[PBEsol on HSE06 geometries] monoclinic indium gallium zinc oxide (InGaZnO₄) (P2/m, #10), interstitial fluorine (Fᵢ), Ga and Zn ordered in rows, charge +2, spin 3/2, about Cs symmetry, nucleus: In with 6 O at 2.14 to 2.25 Å, 6.61 Å from the atom with the most spin, mean of 2 alike (remark: the sign means little, as η is near 1): NQCC of ¹¹⁵In = 139 MHz
[PBEsol on HSE06 geometries] bixbyite In2O3 (Ia-3), F on O's site next to N on O's site, charge +1, spin 1/2, about C1 symmetry, nucleus: In with 5 O at 2.13 to 2.26 Å and 1 N at 2.20 Å, 2.2 Å from the atom with the most spin: NQCC of ¹¹⁵In = -84.3 MHz, ∫(ρ↑ − ρ↓) dV over the atom's Voronoi cell = -0.005 electrons